crystal & case & functional & remark & result \\
\hline
InGaZnO4 (amorphous, quench rate = 3 K/ps) & Ga atom (bonded to 5 O; 3.84 Å from the defect) at an O vacancy holding one H (charge +1; as H on metal; the missing O was bonded to 1 In, 1 Ga and 2 Zn; nearest metals Zn at 1.8 Å, In at 2.2 Å, Zn at 2.3 Å, Zn at 3.0 Å and Ga at 3.1 Å) & r2SCAN & such values missed their lab check; a learned potential made the glass & ⁷¹Ga NMR quadrupolar coupling parameter C_Q -10.9 MHz; EFG asymmetry parameter η 0.58 \\
amorphous In-Ga oxide (In:Ga = 3:1) & Ga atom (bonded to 6 O at 1.92 to 2.25 Å), defect-free, quenched sample 4 & LAK on r2SCAN geometries & such values missed their lab check; a learned potential made the glass; the sign means little, as η is near 1 & ⁷¹Ga NMR quadrupolar coupling parameter C_Q -8.1 MHz \\
amorphous In-Ga-Zn-O (In:Ga:Zn = 3:1:2) & Ga atom (bonded to 4 O; 3.46 Å from the defect) at interstitial H (charge -1; as H on metal; nearest metals In at 1.8 Å, In at 2.1 Å, Zn at 2.6 Å, Ga at 3.1 Å and In at 3.2 Å) & HSE06 on r2SCAN geometries & such values missed their lab check; a learned potential made the glass; usually not the lowest form at this charge & ⁷¹Ga NMR quadrupolar coupling parameter C_Q 8.1 MHz \\
amorphous InGaO_x (In/Ga = 1/2) & Ga atom (bonded to 4 O; to 5 O without the defect; 2.16 Å from the defect) at an O vacancy holding two H (charge +2; as one H on metal and a hydroxyl; the missing O was bonded to 1 In and 2 Ga; nearest metals Ga at 1.8 Å, In at 2.1 Å, Ga at 2.2 Å, In at 3.3 Å and Ga at 3.6 Å) & LAK on r2SCAN geometries & such values missed their lab check; a learned potential made the glass; the structure isn't a minimum in HSE06 & ⁷¹Ga NMR quadrupolar coupling parameter C_Q -23.6 MHz \\
amorphous InGaO_x (In/Ga = 1/1) & Ga atom (bonded to 4 O; 3.22 Å from the defect) at an O vacancy (charge 0; the missing O was bonded to 3 In; nearest metals In at 1.8 Å, In at 2.0 Å, In at 2.0 Å, Ga at 3.2 Å and In at 3.6 Å) & HSE06 on r2SCAN geometries & such values missed their lab check; a learned potential made the glass & ⁷¹Ga NMR quadrupolar coupling parameter C_Q 19.4 MHz \\
amorphous GaZnO_x (Ga/Zn = 1/1) & Ga atom (bonded to 4 O; 2.12 Å from the defect) at an O vacancy holding two H (charge +2; as one H on metal and a hydroxyl; the missing O was bonded to 2 Ga and 1 Zn; nearest metals Ga at 1.7 Å, Ga at 2.1 Å, Zn at 2.2 Å, Zn at 3.3 Å and Zn at 3.5 Å) & HSE06 on r2SCAN geometries & such values missed their lab check; a learned potential made the glass & ⁷¹Ga NMR quadrupolar coupling parameter C_Q 25.0 MHz \\
amorphous In-Ga-Zn-O (In:Ga:Zn = 1:3:6) & Ga atom (neighbours O at 1.83, 1.85 and 1.88 Å; H at 1.66 Å; nearest metal Zn at 3.06 Å; 1.66 Å from the defect) at an O vacancy holding one H (charge +1; as H on metal; the missing O was bonded to 1 In, 2 Ga and 1 Zn; nearest metals Ga at 1.8 Å, Zn at 1.9 Å, In at 2.6 Å, Ga at 2.9 Å and Ga at 3.3 Å) & LAK on r2SCAN geometries & such values missed their lab check; a learned potential made the glass; includes a lasting rearrangement of the glass; the sign means little, as η is near 1 & ⁷¹Ga NMR quadrupolar coupling parameter C_Q 11.1 MHz; EFG asymmetry parameter η 0.90 \\
amorphous In-Ga-Zn-O (In:Ga:Zn = 2:2:1) & Ga atom (bonded to 5 O; 3.21 Å from the defect) at interstitial H (charge +1; as a hydroxyl; nearest metals Ga at 2.5 Å, In at 2.7 Å, Ga at 2.8 Å, Zn at 2.8 Å and In at 2.9 Å) & LAK on r2SCAN geometries & such values missed their lab check; a learned potential made the glass; the sign means little, as η is near 1 & ⁷¹Ga NMR quadrupolar coupling parameter C_Q 8.0 MHz \\